MS1 run on Sr6Ag3AlSn2 in C2 finished: average DOS within approximately ±0.4 eV of the Fermi level = 0.668 states/eV per atom
Stillinger-Weber (force field) run on Hg3Zn2Te5 in Imm2 finished: B_0 = 46 GPa
r2SCAN run on NiIr2La2 in Immm, orthorhombic, (001) biaxial strain, ε_∥ = +4.5%, ε_⊥ = 0 (remark: without LO-TO splitting) finished: top zone-centre optical mode = 175 1/cm
PET-MAD-S 1.6 (machine-learned potential) run on Zn2Al in Cmmm finished: ΔH_f = 0.03 eV per atom